DFT results

r2SCAN meta-GGA gives CsCl-type CuY a superconducting Tc for a Coulomb pseudopotential of 0.10 of 0.62 K and a superconducting Tc for a Coulomb pseudopotential of 0.16 of 0.11 K.
PBEsol with spin–orbit coupling predicts that LaIrGe (I41md) has a superconducting Tc for a Coulomb pseudopotential of 0.10 of 0.87 K and a superconducting Tc for a Coulomb pseudopotential of 0.16 of 0.23 K.